Computed values

Within WC, intermetallic Au4AgIn (space group Cmmm, no. 65) is found to have a mean density of states in a window of roughly ±0.4 eV centred on E_F of 0.300 states/eV per atom.
CaCu2Ge2LaSi2 (space group Amm2, no. 38) (1/1 SL) was studied in vdW-DF3-opt2, where its mean density of states in a window of roughly ±0.4 eV centred on E_F equals 0.327 states/eV per atom.
Hf4CN2 (space group I-4m2) was studied in LAK, where its mean density of states in a window of roughly ±0.4 eV centred on E_F equals 0.451 states/eV per atom.
Within GGA-PBEsol, MoPt2 (space group I4/mmm) is found to have a mean density of states in a window of roughly ±0.4 eV centred on E_F of 0.704 states/eV per atom, a modulus of rigidity (Hill average) of 129.5 GPa, a Young's modulus E in the Hill approximation of 337.5 GPa, an elastic constant C11 of 520.0 GPa, an elastic constant C12 of 121.5 GPa and an elastic constant C13 of 211.2 GPa.
Within optPBE-vdW, Co2S3Se3V2 (space group P-1, no. 2) (2/2 SL) is found to have a mean density of states in a window of roughly ±0.4 eV centred on E_F of 0.670 states/eV per atom.
Within WC, CaUSi4 (calcium uranium silicide) (space group I-4m2, no. 119) (1/1 SL) is found to have a mean density of states in a window of roughly ±0.4 eV centred on E_F of 1.155 states/eV per atom, a spin polarisation in the vicinity of the Fermi level of 36.55 % and a largest local magnetic moment (spin contribution) of 1.646 Bohr magnetons.
Within SCAN+rVV10, intermetallic Ag4PtAu (space group P-3m1, no. 164) (3/3 SL) is found to have a mean density of states in a window of roughly ±0.4 eV centred on E_F of 0.299 states/eV per atom.
Within GGA-PBEsol, FeCoSi (iron cobalt silicide) (space group Pnma, no. 62) is found to have a mean density of states in a window of roughly ±0.4 eV centred on E_F of 0.968 states/eV per atom, a spin polarisation in the vicinity of the Fermi level of -45.98 % and a largest local magnetic moment (spin contribution) of 1.936 Bohr magnetons.